Calculated properties

orthorhombic FeAs2O (Pmc2_1, #26), point defect V_As^{0} (4-fold site), 32-atom supercell by SOGGA (remark: doubtful) => net spin magnetic moment per cell 0.232 μ_B, maximum spin magnetic moment on a single atom 3.165 μ_B
FePS (P21/c), Si substituting for P, 25% Si by PBEsol (remark: doubtful: the moment doesn't fit the electron count, so bands are partly filled on this k-mesh) => net spin magnetic moment per cell 0.572 μ_B, maximum spin magnetic moment on a single atom 0.187 μ_B
Cs4HClBr2 (P2/m), Te substituting for Cl, 1 in 4 by r2SCAN => net spin magnetic moment per cell 1 μ_B
ilmenite TiNiO3 (R-3, #148), vanadium replacing nickel, substituted fraction x = 1/8 by PBEsol (remark: doubtful: the moment doesn't fit the electron count, so bands are partly filled on this k-mesh) => net spin magnetic moment per cell 14.54 μ_B, maximum spin magnetic moment on a single atom 1.421 μ_B
rhombohedral Cd7Se3Te4 (R3m, #160), point defect As_Se (site 1 of 3), substituted fraction x = 1/9 by r2SCAN+D4 (remark: doubtful: the moment doesn't fit the electron count, so bands are partly filled on this k-mesh) => net spin magnetic moment per cell 0.536 μ_B, maximum spin magnetic moment on a single atom 0.072 μ_B
GaAl7P8 (P-42m), Si substituting for Al (site 2 of 4), 1 in 14 by LDA (remark: doubtful) => net spin magnetic moment per cell 0.001 μ_B, maximum spin magnetic moment on a single atom 0.000 μ_B
trigonal ordered Sn0.3125Ge0.625Si0.0625 (P3m1, #156), point defect V_Ge^{0} (site 8 of 10), 48-atom supercell by PBEsol (remark: doubtful: the moment doesn't fit the electron count, so bands are partly filled on this k-mesh) => net spin magnetic moment per cell 0.639 μ_B, maximum spin magnetic moment on a single atom 0.039 μ_B
rhombohedral MnLi2TeO6 (R3, #146), point defect Se_Te, substituted fraction x = 1/4 by r2SCAN+rVV10 => net spin magnetic moment per cell 12 μ_B, maximum spin magnetic moment on a single atom 2.595 μ_B